DFT results

Calculations on an O atom (bonded to 4 In; 2.95 Å from the defect) at an O vacancy holding two H (charge +2; as one H on metal and a hydroxyl; the missing O was bonded to 1 In, 1 Ga and 1 Zn; nearest metals Ga at 1.8 Å, Zn at 2.1 Å, In at 2.1 Å, Ga at 3.0 Å and Zn at 3.6 Å) in amorphous In-Ga-Zn oxide (In:Ga:Zn = 2:1:1) with LAK on r2SCAN geometries (remark: such values missed their lab check; a learned potential made the glass; includes a lasting rearrangement of the glass) yield a ¹⁷O NMR quadrupolar coupling parameter C_Q of -2.47 MHz. Calculations on an O atom (bonded to 2 In, 1 Ga and 1 Zn; 3.78 Å from the defect) at interstitial H (charge -1; as a hydroxyl; nearest metals Zn at 2.3 Å, Ga at 2.4 Å, Ga at 2.4 Å, In at 2.8 Å and In at 2.9 Å) in amorphous In-Ga-Zn-O (In:Ga:Zn = 2:2:1) with r²SCAN (remark: such values missed their lab check; a learned potential made the glass; it may ionize in a larger cell; metals trap two of the electrons, and in HSE06 such forms are almost never as stable as charge +1) yield a ¹⁷O NMR quadrupolar coupling parameter C_Q of -2.45 MHz and an asymmetry ηQ of the quadrupole coupling tensor of 0.76. Calculations on an O atom (bonded to 3 In and 1 Zn at 2.01 to 2.20 Å) in amorphous In-Ga-Zn-O (In:Ga:Zn = 2:1:2) (sample 3, generated by quenching, no defect introduced) with LAK on r2SCAN geometries (remark: such values missed their lab check; a learned potential made the glass; the sign means little, as η is near 1) yield a ¹⁷O NMR quadrupolar coupling parameter C_Q of -1.46 MHz. Calculations on an O atom (bonded to 1 In, 1 Ga and 2 Zn; to 1 In, 1 Ga and 1 Zn without the defect; 3.94 Å from the defect) at interstitial H (charge +1; as a hydroxyl; nearest metals Zn at 2.5 Å, In at 2.6 Å, Zn at 2.6 Å, Ga at 2.7 Å and Zn at 2.9 Å) in InGaZnO4 (amorphous, low density, 5.53 g/cm³) with HSE06 on r2SCAN geometries (remark: such values missed their lab check; a learned potential made the glass; the structure isn't a minimum in HSE06; includes a lasting rearrangement of the glass) yield a ¹⁷O NMR quadrupolar coupling parameter C_Q of 4.36 MHz. Calculations on an O atom (bonded to 2 Ga and 1 Zn; to 2 Ga and 2 Zn without the defect; 3.20 Å from the defect) at an O vacancy holding one H (charge -1; as H on metal; the missing O was bonded to 1 Ga and 3 Zn; nearest metals Ga at 1.6 Å, Zn at 1.6 Å, Ga at 2.0 Å, Ga at 3.2 Å and Ga at 3.3 Å) in amorphous In-Ga-Zn oxide (In:Ga:Zn = 1:3:2) with HSE06 on r2SCAN geometries (remark: such values missed their lab check; a learned potential made the glass; it may ionize in a larger cell; metals trap two of the electrons, and in HSE06 such forms are almost never as stable as charge +1) yield a ¹⁷O NMR quadrupolar coupling parameter C_Q of -3.86 MHz. With HSE06 on r2SCAN geometries, we obtain for an O atom (bonded to 2 Ga and 1 Zn at 1.83 to 1.98 Å) (the lower in coupling of 2 such) in amorphous Ga-Zn oxide (Ga:Zn = 1:1) (defect-free, quenched sample 1) (remark: such values missed their lab check; a learned potential made the glass) a ¹⁷O NMR quadrupolar coupling parameter C_Q of 4.71 MHz. With HSE06 on r2SCAN geometries, we obtain for an O atom (bonded to 2 In and 2 Zn at 1.94 to 2.18 Å) in amorphous In-Ga-Zn-O (In:Ga:Zn = 3:1:2) (sample 1, generated by quenching, no defect introduced) (remark: such values missed their lab check; a learned potential made the glass) a ¹⁷O NMR quadrupolar coupling parameter C_Q of 2.22 MHz. With LAK on r2SCAN geometries, we obtain for an O atom (bonded to 3 Ga at 1.84 to 1.93 Å) (the higher in coupling of 2 such) in Ga-Zn-O in the amorphous phase (Ga:Zn at. ratio 5:1) (sample 2, generated by quenching, no defect introduced) (remark: such values missed their lab check; a learned potential made the glass) a ¹⁷O NMR quadrupolar coupling parameter C_Q of 5.26 MHz. With HSE06 on r2SCAN geometries, we obtain for an O atom (bonded to 1 Ga and 2 Zn; 2.54 Å from the defect) at interstitial H (charge -1; as H on metal; nearest metals Zn at 1.7 Å, Zn at 1.7 Å, Zn at 2.6 Å, Ga at 2.6 Å and Zn at 3.4 Å) in Ga-Zn-O in the amorphous phase (Ga:Zn at. ratio 1:2) (remark: such values missed their lab check; a learned potential made the glass; usually not the lowest form at this charge) a ¹⁷O NMR quadrupolar coupling parameter C_Q of 5.72 MHz. Calculations on an O atom (bonded to 2 In and 1 Ga at 1.81 to 2.19 Å) in In-Ga-O in the amorphous phase (In:Ga at. ratio 2:1) (sample 2, generated by quenching, no defect introduced) with HSE06 on r2SCAN geometries (remark: such values missed their lab check; a learned potential made the glass) yield a ¹⁷O NMR quadrupolar coupling parameter C_Q of 6.39 MHz. Calculations on an O atom (neighbours Ga at 1.86 Å (which has 4 O), Zn at 1.98 Å (4 O), In at 2.19 Å (6 O), In at 2.21 Å (5 O); 3.99 Å from the defect) at an O vacancy (charge 0; the missing O was bonded to 3 In and 1 Zn; nearest metals In at 1.7 Å, In at 1.9 Å, Zn at 2.2 Å, In at 2.7 Å and In at 3.5 Å) in amorphous In-Ga-Zn-O (In:Ga:Zn = 5:1:3) with HSE06 on r2SCAN geometries (remark: such values missed their lab check; a learned potential made the glass) yield a ¹⁷O NMR quadrupolar coupling parameter C_Q of -3.23 MHz and an asymmetry ηQ of the quadrupole coupling tensor of 0.34. Calculations on an O atom (bonded to 1 In and 2 Ga; to 1 In and 3 Ga without the defect; 2.78 Å from the defect) at an O vacancy (charge 0; the missing O was bonded to 2 In and 2 Ga; nearest metals In at 2.0 Å, In at 2.0 Å, Ga at 2.1 Å, Ga at 2.5 Å and Ga at 3.1 Å) in amorphous In-Ga oxide (In:Ga = 1:5) with LAK on r2SCAN geometries (remark: such values missed their lab check; a learned potential made the glass) yield a ¹⁷O NMR quadrupolar coupling parameter C_Q of 3.83 MHz.